According to HSE, TaTiZnGa (space group I-4m2, #119) has an E_form of -0.27 eV/atom.
According to r²SCAN+SOC, K2AcSbS4 (space group P2/m) has an E_form of -1.48 eV/atom.
At the HSE level, LaPdAsF (space group P4/nmm, #129) shows an E_form of -2.17 eV/atom.
At the MACE-MPA-0 (machine-learned potential) level, ZrCuGe (space group P-62m, #189) shows an E_form of -0.56 eV/atom.